amino-functionalized HfO2(001) (monoclinic phase, μ-NH2 coverage 3.8/nm², μ-OH coverage 3.8/nm²), HfCl4 adsorbed on a full inhibitor layer of butanethiol (bound by BuSH + NH2* → C4H9S* + NH3; 3.8 per nm²), 1.06 nm² cell, gas at 10 Pa by transition-state theory on optB88-vdW//r2SCAN+rVV10 (remark: not checked against measurements; the slab has a lower form; with estimated vibrations) -> log10(equilibrium coverage) of the molecularly adsorbed species at 250 °C, as a fraction of sites and with reactions neglected -9.0
bare W(110), tris(tert-butoxy)(hydroxy)silane adsorbed on a full inhibitor layer of (dimethylamino)trimethylsilane (bound by SiMe3(NMe2) → SiC5H14N* + ½ H2; 2.0 per nm²), less one molecule per cell,, 1.48 nm² cell, gas at 10 Pa by transition-state theory on rev-vdW-DF2//r2SCAN+rVV10 (remark: not checked against measurements; with estimated vibrations) -> log10(equilibrium coverage) of the molecularly adsorbed species at 250 °C, as a fraction of sites and with reactions neglected -4.5
bare TiN(100), bis(ethylcyclopentadienyl)ruthenium adsorbed on a full inhibitor layer of 1-octanethiol (bound by OctSH → C8H17S* + ½ H2; 5.6 per nm²), 1.78 nm² cell, gas at 10 Pa by transition-state theory on optB88-vdW//r2SCAN+rVV10 (remark: not checked against measurements; its electronic state is in doubt; with estimated vibrations) -> log10(equilibrium coverage) of the molecularly adsorbed species at 250 °C, as a fraction of sites and with reactions neglected -8.8
bare Ru(0001), tricarbonyl(trimethylenemethane)ruthenium adsorbed on a full inhibitor layer of butylsilane (bound by SiH3(nBu) → SiC4H10* + H2; 6.3 per nm²), less one molecule per cell,, 1.57 nm² cell, gas at 10 Pa by transition-state theory on optB88-vdW//r2SCAN+rVV10 (remark: not checked against measurements; the reference layer relaxed to a lower form; with estimated vibrations) -> log10(equilibrium coverage) of the molecularly adsorbed species at 250 °C, as a fraction of sites and with reactions neglected -8.9
amorphous SiO2 surface bearing 4.1 OH groups per nm², bis(1-dimethylamino-2-propoxo)nickel adsorbed, 1.45 nm² cell, gas at 10 Pa by transition-state theory on HSE06-D3(BJ)//r2SCAN+rVV10 (remark: not checked against measurements; one patch of a glass that a learned potential made; the slab has a lower form) -> log10(equilibrium coverage) of the molecularly adsorbed species at 250 °C, as a fraction of sites and with reactions neglected 0.0
Cu (111), bare, bis(acetylacetonato)dioxomolybdenum adsorbed, 1.48 nm² cell, gas at 10 Pa by transition-state theory on r2SCAN+rVV10 -> log10(equilibrium coverage) of the molecularly adsorbed species at 250 °C, as a fraction of sites and with reactions neglected 0.0
clean RuO2(110) surface, HfCl4 adsorbed on a full inhibitor layer of aniline (bound by aniline → C6H6N* + H*; 1.7 per nm²), 1.18 nm² cell, gas at 10 Pa by transition-state theory on r2SCAN+rVV10 (remark: not checked against measurements; r2SCAN+rVV10's magnetism here may be an artefact; with estimated vibrations) -> log10(equilibrium coverage) of the molecularly adsorbed species at 250 °C, as a fraction of sites and with reactions neglected 0.0
bare Mo(110), MoO2Cl2 adsorbed on a full inhibitor layer of benzoic acid (bound by PhCOOH → C7H5O2* + ½ H2; 2.0 per nm²), 1.54 nm² cell, gas at 10 Pa by transition-state theory on optB88-vdW//r2SCAN+rVV10 (remark: not checked against measurements; with estimated vibrations) -> log10(equilibrium coverage) of the molecularly adsorbed species at 400 °C, as a fraction of sites and with reactions neglected -0.7